PBEsol, with HSE06's band energies gives Rb4Au3Br [Im-3m] (carriers: holes) a mobility of holes along the most favourable axis, computed using full matrix elements of 100 cm2/V·s, a p-type weighted mobility μp(md*/m0)^(3/2) of 11 cm2/V·s, a momentum scattering time of holes of 14 fs, a magnitude of the thermoelectric power α for hole doping of 10¹⁸ cm⁻³ within that model of 310 μV K⁻¹, a ρ_acoustic/ρ_total for holes, to the nearest 5% of 0.00 % and a hole DOS effective mass from the HSE06 band structure of 0.23 m_0. PBEsol, with HSE06's band energies predicts that r-boron nitride (carriers: holes) (remark: not converged) has a mobility of holes along the most favourable axis, computed using full matrix elements of 210 cm2/V·s, a μh ⊥ c (tetragonal, trigonal or hexagonal) of 210 cm2/V·s, a p-type weighted mobility μp(md*/m0)^(3/2) of 2100 cm2/V·s and a momentum scattering time of holes of 74 fs. PBEsol, with HSE06's band energies gives TiAuAl [F-43m] (carriers: holes) a mobility of holes along the most favourable axis, computed using full matrix elements of 15 cm2/V·s, a p-type weighted mobility μp(md*/m0)^(3/2) of 290 cm2/V·s, a momentum scattering time of holes of 25 fs, a magnitude of the thermoelectric power α for hole doping of 10¹⁸ cm⁻³ within that model of 690 μV K⁻¹, a ρ_acoustic/ρ_total for holes, to the nearest 5% of 30 % and a hole DOS effective mass from the HSE06 band structure of 7.31 m_0. PBEsol, with HSE06's band energies gives BeSiAs2 [Pmc2_1] (carriers: holes) a mobility of holes along the most favourable axis, computed using full matrix elements of 1600 cm2/V·s, a p-type weighted mobility μp(md*/m0)^(3/2) of 270 cm2/V·s, a momentum scattering time of holes of 280 fs, a magnitude of the thermoelectric power α for hole doping of 10¹⁸ cm⁻³ within that model of 310 μV K⁻¹, a ρ_acoustic/ρ_total for holes, to the nearest 5% of 15 % and a hole DOS effective mass from the HSE06 band structure of 0.36 m_0.